DFT results

* RbF (rubidium fluoride) [Fm-3m], +2% uniaxial strain along [110], other dimensions held: LDA lowest ω_opt(Γ) (< 0 if imaginary) 158.6 cm^-1, average ε_∞ 2.211, directionally averaged long-wavelength refractive index 1.487; vs lab value: unstrained RbF (Fm-3m): electronic permittivity 2 (from n squared); unstrained RbF (cubic, Fm-3m): refractive index 1.396 (at 589 nm)
* CdZn2Sn [F-43m]: SCAN average Fermi velocity 10.51 10⁵ m/s
* MnP-type IrSi [Pnma], +4.5% shear strain between [100] and [010]: PBE lowest ω_opt(Γ) (< 0 if imaginary) 79.05 cm^-1
* CGe7Sn8 [F-43m]: PET-OMat-S (machine-learned potential) ΔH_f 0.2 eV atom⁻¹